Calculated properties

- Co1 Se2 Ti6 [#189]: vdW-DF3-opt2 density of electronic states g(E) within roughly 0.2 eV on either side of the Fermi level 0.719 states/eV per atom
- F6 Mn1 Ni1(11-20) surface [#148], 12.4-Å-thick slab: HSE06 hybrid DFT largest local spin magnetic moment μ_spin 2.870 μ_B
- Se8 Sn2 Ta1 Zr1 [#10], neutral Zr_i defect, 36 atoms/cell: optB88-vdW density of electronic states g(E) within roughly 0.4 eV on either side of the Fermi level 0.327 states/eV per atom
- BiF3 [Cmcm]: HSE06 hybrid DFT calculated band gap Eg 6.44 eV
- Co1 Ir3 Si2(110) surface [#26], 10.4-Å-thick slab: SevenNet-l3i5 (machine-learned potential) γ_surf 2.26 J/m^2
- Mo1 N2 Zn1(11-20) surface [#186], 4.3-Å-thick slab: r2SCAN meta-GGA γ_surf 1.96 J/m^2
- Au4 Cu1 Pd3(010) surface [#12], 10.0-Å-thick slab: HISS (remark: doubtful: it includes the strain energy of another functional's geometry) γ_surf 1.26 J/m^2
- Ca1 Cu2 Ga3 [#191], neutral V_Cu defect, 36 atoms per supercell, pure elements as reference: DFT (PBEsol) ΔEf 0.52 eV
- Fr2ThI6 [P-3m1], (10-10) surface, 14.5 Å film: HSE06 hybrid DFT γ_surf 0.05 J/m^2
- Fe1 K1 Mo2 O8 [#164], neutral V_O defect (1-fold site), 36 atoms/cell: HSE12s calculated HOMO-LUMO gap 0.781 eV, M_tot per cell 15 μ_B, largest local spin magnetic moment μ_spin 4.313 μ_B
- W2RuNi [I4/mmm]: DFT (PBEsol) ΔHf 0.00 eV per atom
- Na2TlNbO4 [I-42m]: HSE06 hybrid DFT calculated direct band gap 4.753 eV